Calculated properties

Crystal	Case	Theory	Remark	Contribution of the assigned motion to the band [%]
hydroxylated (101) face of α-cristobalite SiO2 with 4.9 OH nm⁻² present as single silanols	band of the bend of OH bonded to Si (mixed with the Si-O stretch of OH bonded to Si; motion of the slab's own bonds; one mode per cell) at the reacting site before the step O-H* + Ru(EtCp)(dmpd) → O-Ru(dmpd)* + EtCpH (dmpd = 2,4-dimethylpentadienyl), 1.6 nm² cell	r2SCAN+rVV10	-	61
otherwise hydrogen-covered silicon (110) face	band of the symmetric Ga-Cl stretch of Cl bonded to Ga (mixed with the Si-Ga stretch of Ga bonded to two Cl and Si; motion of the slab's own bonds; one mode per cell) at the reacting site after the step GaCl3(g) → GaCl2* + Cl* (at two bonded surface atoms (bare Si and bare Si)), 1.3 nm² cell	r2SCAN+rVV10	the product may have lower forms; less sure, as it couples to atoms that were held	45
amorphous InGaZnO4 with 6.9 OH/nm²	band of the wag of SiH2 bonded to N and O (mixed with the scissor of SiH2 bonded to N and O; one mode per cell) at the reacting site before the step O-H* + O-SiH2(NEt2)* → (O)2SiH2* + HNEt2 (earlier: SiH2(NEt2)2 binds at O-H and loses NEt2 as HNEt2), 1.2 nm² cell	r2SCAN+rVV10	one small patch, and a learned potential made the glass	48
hydroxylated α-Al2O3(0001), with 15.3 bridging OH per nm²	band of the symmetric Ru-C stretch of CH bonded to two C and Ru (one mode per cell) at the reacting site after the step O-H* + Ru(EtCp)2 → O-Ru(EtCp)* + EtCpH, 1.4 nm² cell	r2SCAN+rVV10	the product may have lower forms; less sure, as it couples to atoms that were held	57
β-Si3N4(0001) with 6.0 NH2 and 6.0 NH per nm²	band of the rock of NH2 bonded to Hf and Si (mixed with the Si-N stretch of NH2 bonded to Hf and Si; one mode per cell) at the reacting site before the step N-HfCl(NH2)2* + NH3 → N-Hf(NH2)3* + HCl (earlier: HfCl4 binds at N-H and loses Cl as HCl, then NH3 replaces the grafted group's Cl with NH2, releasing HCl (twice)), 1.5 nm² cell	r2SCAN+rVV10	less sure, as it couples to atoms that were held	24
bare Mo(110)	band of the antisymmetric deformation of CH3 bonded to three Mo (mixed with the umbrella of CH3 bonded to three Mo; the lower in wavenumber of 2 such; one mode per cell) at the reacting site after the step InMe3 → InMe2* + Me*, 1.1 nm² cell	r2SCAN+rVV10	the product may have lower forms	79
Ir(111) surface with a (2×2) overlayer of O in fcc hollows at 0.25 ML coverage	band of the rock of CH2 bonded to C and Ir (mixed with the skeletal bend at C bonded to three C and Ru; one mode per cell) at the reacting site after the step Ru(EtCp)2 → C14H17Ru* + H* (Ru(EtCp)2 dissociates at a C-H bond of an ethyl's CH3), 1.0 nm² cell	r2SCAN+rVV10	the product may have lower forms	46
hydroxylated m-HfO2(-111) with 2.3 terminal and 2.3 bridging OH groups per nm²	band of the bend of OH bonded to Hf (one mode per cell) at the reacting site before the step O-H* + MoF6 → O-MoF5* + HF, 1.3 nm² cell	r2SCAN+rVV10	other bonds also changed, which the equation doesn't show	78